Hg2MgSe6Zn3 (Cc) by PBEsol -> mh* (harmonic average over directions) 0.148 m_0, relative energy vs. the P1 ordering with 50% heteroatomic pairs -0.840 meV atom⁻¹
Al2As3Ga (P3m1), ε_[1-100] = +1.6%, uniaxial by PBEsol -> mh* (harmonic average over directions) 0.170 m_0, strain energy per atom 1.902 meV atom⁻¹, uniaxial stress (tension positive) 1.712 GPa